Relaxed structures from a DFT study of B on Ga's site at the Ga core of the 90° Shockley partial in GaAs (F-43m)

They can include metastable forms and reference structures, such as a clean host or a free molecule. Learned potentials proposed many of the starting structures, and made any amorphous part.

The defect in the dipole's cell (As288BGa287), relaxed in r2SCAN:
576
Lattice="19.6274 -19.6999 0.0151 21.968 19.6999 -0.0305 0 0 16.0337" pbc="T T T"
Ga 22.738 -15.997 0.009
As 15.682 -13.529 0.01
As 22.628 -13.54 0.006
Ga 18.005 -12.708 0.011
As 10.981 -10.247 0.022
As 17.97 -10.248 0.008
Ga 20.291 -9.433 0.005
As 20.325 -6.975 0.005
As 27.205 -7.007 -0.002
Ga 22.643 -6.154 0.001
Ga 29.505 -6.211 0.017
Ga 8.595 -6.113 0.019
Ga 15.705 -6.137 0.001
As 29.561 -3.752 0.011
As 8.509 -3.657 0.02
As 22.764 -3.693 0
Ga 3.809 -2.861 0.016
Ga 18.192 -2.868 0
As 18.532 -0.423 0.001
Ga 1.106 0.415 0.023
As 35.448 2.828 0.003
As 21.134 2.871 -0.005
Ga 23.466 3.707 -0.007
Ga 37.761 3.713 -0.012
Ga 16.645 3.757 -0.004
As 30.601 6.108 0.03
As 16.714 6.189 0.003
As 23.58 6.162 -0.003
Ga 19.006 6.993 -0.003
Ga 25.91 6.978 0.001
Ga 32.939 6.963 0
As 12.105 9.348 -0.016
As 19.024 9.438 0.001
As 25.947 9.439 -0.002
Ga 14.404 10.168 0.023
Ga 21.32 10.266 -0.007
Ga 28.272 10.265 0.011
As 21.281 12.72 -0.01
As 28.247 12.73 -0.005
Ga 16.675 13.449 -0.01
Ga 23.584 13.546 -0.012
As 23.473 16.001 -0.021
Ga 18.843 16.793 -0.021
As 3.446 -0.413 0.081
Ga 7.974 0.464 0.068
Ga 30.585 3.621 0.085
As 14.391 12.616 0.066
Ga 31.87 -3.022 0.214
Ga 13.885 0.634 0.271
As 32.427 -0.63 0.724
Ga 11.618 0.678 1.256
As 10.847 3.035 1.65
As 34.721 -0.619 1.742
Ga 12.18 -6.045 1.948
As 12.245 -3.563 1.859
As 28.789 -0.479 1.948
Ga 24.325 0.424 1.932
Ga 6.575 3.758 1.918
Ga 13.147 3.827 1.913
Ga 8.73 6.93 1.901
As 16.989 -16.815 2.01
Ga 19.297 -15.984 2.013
As 19.174 -13.532 2.011
As 26.051 -13.509 1.983
Ga 14.474 -12.74 2.016
Ga 21.481 -12.714 2.007
As 14.467 -10.257 2.01
As 21.441 -10.26 2.006
As 28.321 -10.321 1.962
Ga 30.613 -9.528 1.994
Ga 9.817 -9.383 2.031
Ga 16.803 -9.43 2.015
Ga 23.743 -9.436 2.004
As 30.604 -7.099 2.003
As 16.841 -6.962 2.02
As 23.77 -6.984 2.004
As 9.829 -6.891 2.018
Ga 19.179 -6.151 2.012
Ga 26.078 -6.187 1.998
As 5.031 -3.659 2.025
As 19.307 -3.691 2.017
As 26.168 -3.727 1.996
Ga 35.102 -3.04 2.007
Ga 21.643 -2.858 2.001
Ga 28.47 -2.938 2.011
Ga 14.687 -2.805 1.978
As 21.969 -0.41 1.984
Ga 17.492 0.411 2.029
Ga 39.271 0.431 1.971
As 4.304 2.879 1.968
As 17.707 2.868 2.002
As 24.632 2.871 1.987
Ga 34.157 3.577 2.009
Ga 20.011 3.698 2.004
Ga 27.005 3.67 1.997
As 27.087 6.14 2
As 34.102 6.078 1.995
As 13.27 6.238 1.998
As 20.126 6.153 2.002
Ga 29.435 6.948 2.041
Ga 15.573 6.982 2.006
Ga 22.434 6.987 2.002
As 15.577 9.415 2.023
As 22.472 9.446 2
As 29.463 9.436 2.015
Ga 17.866 10.238 2.005
Ga 24.787 10.275 2.001
As 17.828 12.685 2.006
As 24.763 12.737 1.996
Ga 20.113 13.522 1.995
Ga 27.082 13.579 2.002
As 20.002 15.976 1.983
Ga 22.283 16.816 1.98
As 21.956 19.273 1.986
Ga 32.887 -6.315 2.111
Ga 7.351 -2.771 2.055
As 15.199 -0.394 2.06
Ga 4.661 0.427 2.058
As 31.708 2.772 2.138
As 32.852 -3.881 2.237
As 7.049 -0.311 2.188
Ga 31.033 0.396 2.453
As 11.727 -0.307 3.598
Ga 9.856 3.799 3.836
Ga 11.18 -2.71 3.899
As 38.075 -0.429 3.914
Ga 27.644 0.403 3.902
Ga 35.692 0.416 3.879
As 14.223 2.876 3.92
As 9.847 6.227 3.935
As 20.47 -16.82 4.006
Ga 22.773 -15.997 3.998
As 15.679 -13.539 4.016
As 22.627 -13.547 4.008
Ga 18.004 -12.716 4.013
Ga 24.916 -12.725 4.003
As 10.982 -10.256 4.028
As 17.973 -10.257 4.014
As 24.87 -10.281 4.002
Ga 27.175 -9.516 3.975
Ga 13.306 -9.381 4.007
Ga 20.293 -9.44 4.01
As 27.165 -7.074 3.994
As 20.329 -6.983 4.01
As 13.324 -6.892 3.986
Ga 29.468 -6.346 4.006
Ga 22.642 -6.155 4.005
Ga 15.682 -6.104 4.022
Ga 8.673 -5.988 4.026
As 29.46 -3.928 3.998
As 36.235 -3.769 4.031
As 22.761 -3.699 4.002
As 15.777 -3.637 4.031
As 8.696 -3.477 4.027
Ga 3.787 -2.872 4.017
Ga 25.076 -2.882 3.997
Ga 18.16 -2.847 4.018
As 3.451 -0.417 4.012
As 25.346 -0.427 3.973
Ga 1.134 0.423 3.99
Ga 14.029 0.404 4.038
Ga 20.865 0.419 4.022
As 28.146 2.828 4.025
As 21.146 2.871 4.004
As 35.419 2.86 3.996
As 7.578 2.997 3.983
Ga 16.535 3.681 3.98
Ga 23.479 3.701 3.996
Ga 37.76 3.702 3.977
As 16.673 6.135 4.008
As 23.594 6.163 4
Ga 12.135 7.011 3.999
Ga 18.974 6.957 4.003
Ga 25.924 6.989 4.002
Ga 32.941 6.95 4.009
As 12.128 9.438 4.006
As 19.007 9.411 4.004
As 25.97 9.46 4.001
Ga 14.437 10.19 4.036
Ga 21.305 10.249 4.004
Ga 28.301 10.307 4.01
As 21.27 12.706 3.999
As 28.307 12.792 4
Ga 16.686 13.48 4.018
Ga 23.572 13.534 3.996
As 23.457 15.989 3.986
Ga 18.849 16.818 3.98
As 18.514 -0.404 4.075
Ga 30.568 3.614 4.133
As 30.596 6.101 4.073
As 14.421 12.619 4.077
Ga 31.668 -3.049 4.24
Ga 8.066 0.607 4.295
As 31.153 -0.643 4.77
Ga 10.301 0.61 5.335
As 28.85 -0.628 5.761
As 34.777 -0.479 5.928
Ga 39.255 0.421 5.926
As 10.923 2.939 5.863
As 16.973 -16.822 6.012
Ga 19.291 -15.996 6.011
As 19.167 -13.541 6.019
As 26.046 -13.505 6.022
Ga 14.511 -12.695 6.021
Ga 21.477 -12.726 6.015
As 21.436 -10.27 6.015
As 28.313 -10.269 5.997
As 14.485 -10.226 6.009
Ga 30.612 -9.489 6.027
Ga 9.817 -9.383 6.03
Ga 16.819 -9.419 6.016
Ga 23.738 -9.447 6.005
As 30.604 -7.058 6.036
As 16.854 -6.959 6.012
As 23.758 -6.998 6.009
As 9.827 -6.889 6.028
Ga 19.189 -6.15 6.014
Ga 26.067 -6.221 6.001
Ga 12.171 -6.031 6.003
As 26.131 -3.771 6.006
As 4.999 -3.695 6.015
As 19.316 -3.694 6.01
As 12.22 -3.538 5.995
Ga 28.427 -3.034 5.983
Ga 21.652 -2.865 6.009
Ga 35.078 -2.944 6.018
Ga 7.306 -2.805 6.016
As 21.982 -0.417 6.018
Ga 24.302 0.433 5.998
As 4.242 2.877 6.009
As 17.661 2.868 5.997
As 24.613 2.88 6.01
Ga 13.215 3.709 5.962
Ga 19.987 3.685 5.997
Ga 26.97 3.698 6.003
Ga 34.239 3.694 6.039
Ga 6.506 3.757 6.013
As 20.115 6.144 6.007
As 13.254 6.16 5.988
As 27.076 6.16 6.014
As 34.156 6.158 6.012
Ga 8.712 6.994 5.958
Ga 15.55 6.956 6.015
Ga 22.428 6.974 6.003
Ga 29.419 6.977 6.049
As 15.573 9.399 6.037
As 22.466 9.433 6.005
As 29.457 9.455 6.023
Ga 17.867 10.219 6.01
Ga 24.781 10.258 6.004
As 17.839 12.666 6.009
As 24.75 12.717 5.999
Ga 20.116 13.53 6.001
Ga 27.066 13.551 5.997
As 20.006 15.989 5.989
Ga 22.289 16.828 5.989
As 21.981 19.289 5.963
Ga 32.899 -6.294 6.091
Ga 14.634 -2.769 6.054
As 6.746 -0.399 6.101
Ga 4.469 0.415 6.056
Ga 17.306 0.422 6.068
As 32.867 -3.859 6.171
As 14.909 -0.319 6.193
As 31.91 2.826 6.152
Ga 32.55 0.442 6.459
As 10.2 -0.37 7.647
Ga 10.816 -2.757 7.915
As 25.506 -0.43 7.937
Ga 27.898 0.414 7.897
Ga 35.933 0.393 7.883
Ga 9.871 3.77 7.923
As 20.438 -16.825 8.026
Ga 22.729 -15.996 8.024
As 15.685 -13.528 8.027
As 22.627 -13.54 8.022
Ga 18.009 -12.709 8.027
Ga 24.908 -12.679 8.013
As 10.98 -10.242 8.039
As 17.974 -10.249 8.024
As 24.881 -10.237 8.013
Ga 13.312 -9.398 8.016
Ga 20.296 -9.436 8.021
Ga 27.186 -9.445 8.002
As 20.328 -6.976 8.022
As 27.205 -6.998 8.014
As 13.348 -6.921 7.992
Ga 22.647 -6.156 8.018
Ga 29.507 -6.206 8.034
Ga 8.595 -6.104 8.036
Ga 15.701 -6.128 8.018
As 36.228 -3.793 8.004
As 15.825 -3.672 8.012
As 22.766 -3.695 8.016
As 29.563 -3.747 8.028
As 8.505 -3.648 8.037
Ga 3.811 -2.863 8.032
Ga 18.186 -2.863 8.017
Ga 25.089 -2.876 8.008
As 18.52 -0.417 8.015
As 38.23 -0.433 7.966
Ga 1.108 0.416 8.04
Ga 20.843 0.422 7.999
As 35.454 2.83 8.02
As 7.63 2.88 7.995
As 21.117 2.872 8.011
As 28.184 2.855 7.982
As 14.339 3.002 8.007
Ga 16.622 3.749 8.014
Ga 23.455 3.705 8.009
Ga 37.771 3.714 8.004
As 30.602 6.109 8.047
As 9.844 6.202 7.958
As 16.705 6.184 8.02
As 23.577 6.161 8.013
Ga 12.14 6.978 7.99
Ga 18.998 6.989 8.013
Ga 25.907 6.977 8.018
Ga 32.939 6.967 8.017
As 12.135 9.409 8.001
As 19.022 9.436 8.018
As 25.946 9.438 8.015
Ga 14.43 10.204 8.04
Ga 21.318 10.264 8.01
Ga 28.271 10.267 8.028
As 21.28 12.72 8.007
As 28.247 12.731 8.012
Ga 16.688 13.464 8.007
Ga 23.583 13.546 8.005
As 23.473 16.001 7.996
Ga 18.85 16.801 7.996
As 3.449 -0.412 8.098
Ga 7.906 0.401 8.08
Ga 30.586 3.622 8.102
As 14.404 12.643 8.083
Ga 31.872 -3.017 8.231
Ga 13.873 0.62 8.295
As 32.429 -0.627 8.74
Ga 11.634 0.626 9.345
As 34.723 -0.615 9.758
As 12.233 -3.537 9.883
Ga 24.324 0.422 9.946
As 10.953 2.941 9.946
As 16.996 -16.813 10.032
Ga 19.306 -15.984 10.039
As 19.176 -13.532 10.03
As 26.047 -13.502 10.001
Ga 14.475 -12.738 10.031
Ga 21.483 -12.717 10.027
As 14.467 -10.254 10.024
As 21.445 -10.262 10.024
As 28.31 -10.265 10.004
Ga 30.618 -9.513 10.016
Ga 9.817 -9.377 10.048
Ga 16.804 -9.428 10.029
Ga 23.747 -9.436 10.023
As 30.607 -7.085 10.023
As 16.841 -6.96 10.034
As 23.772 -6.984 10.022
As 9.828 -6.883 10.037
Ga 19.179 -6.151 10.026
Ga 26.081 -6.193 10.023
Ga 12.175 -6.025 9.967
As 5.026 -3.663 10.046
As 19.305 -3.69 10.031
As 26.17 -3.731 10.017
Ga 35.105 -3.035 10.024
Ga 21.643 -2.859 10.016
Ga 28.471 -2.939 10.03
Ga 14.681 -2.798 10
As 28.79 -0.479 9.965
As 21.967 -0.41 9.998
Ga 39.276 0.433 9.99
As 4.244 2.873 10.016
As 17.683 2.872 10.031
As 24.63 2.87 10
Ga 34.16 3.578 10.024
Ga 19.994 3.697 10.025
Ga 27.004 3.67 10.012
Ga 6.494 3.76 9.969
Ga 13.197 3.82 9.991
As 27.087 6.14 10.016
As 34.103 6.079 10.011
As 13.269 6.238 10.016
As 20.122 6.152 10.019
Ga 8.707 7.005 9.957
Ga 15.572 6.984 10.025
Ga 22.43 6.986 10.018
As 15.581 9.419 10.04
As 22.47 9.445 10.017
As 29.463 9.438 10.031
Ga 17.87 10.24 10.024
Ga 24.785 10.273 10.018
As 17.832 12.688 10.023
As 24.761 12.735 10.013
Ga 20.116 13.525 10.013
Ga 27.079 13.576 10.019
As 20.005 15.979 10.001
Ga 22.286 16.819 9.999
As 21.962 19.276 10.006
Ga 32.89 -6.305 10.13
Ga 7.347 -2.783 10.087
As 15.199 -0.389 10.085
Ga 4.654 0.426 10.086
Ga 17.49 0.414 10.051
Ga 29.435 6.949 10.057
As 7.037 -0.33 10.231
As 31.709 2.773 10.154
As 32.854 -3.873 10.255
Ga 31.033 0.396 10.47
As 11.728 -0.307 11.694
Ga 11.18 -2.71 11.947
As 38.075 -0.428 11.931
Ga 27.644 0.403 11.919
Ga 35.692 0.416 11.897
As 20.469 -16.82 12.045
As 15.679 -13.539 12.031
As 22.626 -13.547 12.033
Ga 18.004 -12.716 12.031
Ga 24.914 -12.723 12.022
As 10.982 -10.256 12.043
As 17.973 -10.257 12.029
As 24.87 -10.279 12.026
Ga 27.176 -9.516 12.032
Ga 13.306 -9.381 12.021
Ga 20.293 -9.44 12.027
As 27.166 -7.074 12.03
As 20.329 -6.983 12.025
As 13.325 -6.892 11.999
Ga 29.468 -6.346 12.03
Ga 22.642 -6.155 12.023
Ga 15.683 -6.104 12.037
Ga 8.673 -5.988 12.05
As 29.46 -3.928 12.018
As 36.235 -3.768 12.048
As 22.761 -3.699 12.018
As 15.779 -3.638 12.047
Ga 3.788 -2.871 12.039
Ga 25.076 -2.882 12.014
Ga 18.162 -2.847 12.033
As 3.453 -0.415 12.043
As 25.346 -0.427 11.988
Ga 1.134 0.423 12.017
Ga 20.869 0.419 12.038
As 28.146 2.828 12.04
As 14.224 2.877 12.007
As 21.147 2.871 12.016
As 35.419 2.86 12.013
As 7.568 3.01 12.001
Ga 16.536 3.682 12.035
Ga 23.48 3.702 12.009
Ga 37.76 3.702 11.995
Ga 9.849 3.809 12.015
As 16.675 6.136 12.028
As 9.85 6.233 11.955
As 23.594 6.164 12.015
Ga 12.139 7.016 12.019
Ga 18.975 6.958 12.022
Ga 25.924 6.99 12.017
Ga 32.941 6.95 12.025
As 12.129 9.442 12.025
As 19.008 9.412 12.024
As 25.97 9.46 12.017
Ga 21.306 10.25 12.022
Ga 28.301 10.308 12.027
As 21.271 12.707 12.017
As 28.308 12.793 12.017
Ga 16.687 13.48 12.035
Ga 23.573 13.535 12.014
As 23.458 15.99 12.005
Ga 18.85 16.819 11.997
Ga 22.771 -15.996 12.057
As 8.697 -3.477 12.059
As 18.52 -0.404 12.091
Ga 14.043 0.403 12.074
Ga 30.568 3.614 12.148
As 30.596 6.101 12.089
Ga 14.438 10.192 12.052
As 14.422 12.621 12.094
Ga 31.668 -3.049 12.26
Ga 8.067 0.628 12.32
As 31.152 -0.643 12.787
Ga 10.288 0.674 13.409
As 28.849 -0.627 13.778
As 34.775 -0.482 13.944
Ga 39.25 0.419 13.946
As 16.967 -16.823 14.034
Ga 19.283 -15.996 14.038
As 19.165 -13.54 14.038
As 26.046 -13.503 14.04
Ga 14.51 -12.697 14.036
Ga 21.474 -12.723 14.037
As 21.432 -10.268 14.034
As 28.325 -10.322 14.04
As 14.485 -10.229 14.023
Ga 30.608 -9.502 14.05
Ga 9.818 -9.388 14.047
Ga 16.818 -9.421 14.031
Ga 23.734 -9.447 14.026
As 16.855 -6.962 14.026
As 23.756 -6.997 14.029
As 9.829 -6.896 14.047
Ga 19.189 -6.151 14.029
Ga 26.064 -6.216 14.027
Ga 12.177 -6.048 14.023
As 26.128 -3.767 14.027
As 5.007 -3.685 14.035
As 19.318 -3.696 14.024
As 12.232 -3.563 14.019
Ga 28.425 -3.033 14.002
Ga 21.653 -2.865 14.025
Ga 35.075 -2.948 14.035
Ga 7.312 -2.783 14.047
As 21.986 -0.417 14.033
Ga 24.304 0.435 14.013
As 17.688 2.864 14.025
As 24.616 2.881 14.023
Ga 13.158 3.72 14.032
Ga 20.006 3.687 14.017
Ga 26.973 3.699 14.017
As 20.122 6.147 14.024
As 13.26 6.163 14.004
As 27.076 6.16 14.03
As 34.155 6.156 14.028
Ga 8.734 6.922 14.013
Ga 15.555 6.958 14.033
Ga 22.433 6.977 14.02
As 22.47 9.436 14.022
As 29.457 9.454 14.039
Ga 17.865 10.219 14.028
Ga 24.785 10.262 14.021
As 17.837 12.665 14.026
As 24.755 12.722 14.016
Ga 20.114 13.528 14.019
Ga 27.071 13.558 14.015
As 20.004 15.987 14.006
Ga 22.287 16.827 14.008
As 21.975 19.286 13.983
As 30.602 -7.07 14.057
Ga 32.895 -6.302 14.109
Ga 14.643 -2.776 14.075
As 6.766 -0.365 14.148
Ga 4.48 0.419 14.084
Ga 17.321 0.419 14.089
As 4.294 2.883 14.057
Ga 34.236 3.693 14.055
Ga 6.572 3.765 14.067
Ga 29.42 6.976 14.065
As 15.571 9.397 14.053
As 32.865 -3.866 14.189
As 14.928 -0.327 14.219
As 31.908 2.824 14.168
As 10.813 3.034 14.151
Ga 32.548 0.441 14.476
As 10.216 -0.415 15.652
Ga 10.828 -2.794 15.933
Ga 27.897 0.415 15.914
Ga 35.928 0.39 15.899
B 9.863 3.785 15.942
As 20.445 -16.825 16.043
Ga 24.91 -12.681 16.032
As 24.881 -10.239 16.031
Ga 27.191 -9.458 16.02
Ga 13.315 -9.41 16.032
As 13.355 -6.937 16.009
As 36.221 -3.806 16.021
As 15.833 -3.681 16.029
Ga 25.085 -2.869 16.025
As 25.505 -0.425 15.955
As 38.223 -0.44 15.982
Ga 20.851 0.421 16.017
As 28.183 2.856 15.999
As 7.905 2.99 16.003
As 14.367 3.009 16.018
As 9.846 5.922 15.969
Ga 12.098 6.9 16.005
